Within transition-state theory on r2SCAN+rVV10, the reaction GeH4(g) + H* → GeH3* + H2(g) (exchange with a surface group; the two bonds swap partners) at a surface Si atom on biaxially strained H-covered Si(001)-(2×1), ε = −3.0% (surface cell area 2.22 nm²) (remark: not checked against measurements; a lower path may exist) is found to have a log10 of the rate of crossing the barrier in s⁻¹ (from the gas at 1 Torr, per free site, 400 °C) of -14.7, a log10 of the rate of crossing the barrier in s⁻¹ (from the gas at 1 Torr, per free site, 600 °C) of -10.4, a log10 of the rate of crossing the barrier in s⁻¹ (from the gas at 1 Torr, per free site, 800 °C) of -7.7 and a log10 of the rate of crossing the barrier in s⁻¹ (from the gas at 1 Torr, per free site, 1000 °C) of -5.8.
The etch step (*O)2Si(OH)2 + H2O(g) → (*O)Si(OH)3 + *OH (H2O breaking the Si-O back bond) on OH-terminated α-quartz SiO2(0001) (9.7 geminal silanols/nm²) (surface unit cell of 1.44 nm²) was studied in transition-state theory on HSE06-D3(BJ)//r2SCAN+rVV10 (remark: r2SCAN+rVV10 missed its lab check on barriers), where its log10 of the rate of crossing the barrier in s⁻¹ (from the gas at 1 Torr, per free site, 25 °C) equals -23.4, its log10 of the rate of crossing the barrier in s⁻¹ (from the gas at 1 Torr, per free site, 250 °C) equals -12.5, its log10 of the rate of crossing the barrier in s⁻¹ (from the gas at 1 Torr, per free site, 600 °C) equals -6.6, its log10 of the rate constant of crossing the barrier in s⁻¹ (from the adsorbed state, 25 °C) equals -20.8, its log10 of the rate constant of crossing the barrier in s⁻¹ (from the adsorbed state, 250 °C) equals -6.7 and its log10 of the rate constant of crossing the barrier in s⁻¹ (from the adsorbed state, 600 °C) equals 0.8.